Computed values

[DFT (PBEsol)] VWO5 (space group Amm2): total magnetic moment per atom = 0.1 μB/atom
[DFT (PBEsol)] zirconia (space group P42/nmc) (remark: doubtful): reciprocal of the direction-averaged inverse hole effective mass = 1.566 m_e
[GLLB-SC] HfZrSe4 (space group P21/m), -1% uniaxial strain along [100]: electron effective mass = 0.39 m_e
[GFN1-xTB (tight binding)] Ge3Si7 (space group Imm2), +1.5% biaxial strain in the (001) plane: reciprocal of the direction-averaged inverse hole effective mass = 0.240 m_e, total energy per atom referenced to zero strain = 3.746 meV per atom, mean biaxial stress (tension positive) = 1.727 GPa
[DFT (PBEsol)] Y3Sc2GaN6 (space group P3m1), -0.8% biaxial strain in the (11-20) plane: total energy per atom referenced to zero strain = 1.909 meV per atom, mean biaxial stress (tension positive) = -3.008 GPa
[DFT (PBEsol)] LaYGa2O6 (space group R32): formation enthalpy = -2.8 eV atom⁻¹
[PBE+D3(BJ)] InGa5Al2Se8 (space group P3m1), +3% biaxial strain in the (0001) plane: a = 3.909 Å, unit cell dimension c = 31.63 Å, theoretical density = 4.560 g cm⁻³, average nearest-neighbor distance ⟨d_NN⟩ = 2.518 Å, minimum first-shell coordination distance d_min of Ga = 2.458 Å, longest Ga–neighbour distance in the first coordination sphere = 2.618 Å
[DFT (PBE)] HfVO4 (space group P-4m2): theoretical density = 7.800 g cm⁻³, a = 3.476 Å, unit cell dimension c = 5.169 Å, ⟨d_NN⟩ (V site, 4-fold coordination) = 1.952 Å
[DFT (PBE)] Al3AsSb2 (space group P-4m2): computed energy gap = 0.8 eV
[PET-OMAD-S (machine-learned potential)] Y2FeCo3B4 (space group C222), +1.2% uniaxial strain along [001]: average volume per atom = 12 Å^3/atom
[DFT (PBE)] Fe4Co3 (space group R3), at 5 GPa: ΔV/V = -2.528 %
[DFT (PBE)] Na2Bi2SO3 (space group Imm2), at 2 GPa: a = 4.681 Å, b-axis length = 4.756 Å, unit cell dimension c = 14.12 Å, theoretical density = 5.749 g cm⁻³, average nearest-neighbor distance ⟨d_NN⟩ = 2.352 Å, longest Bi–neighbour distance in the first coordination sphere = 2.386 Å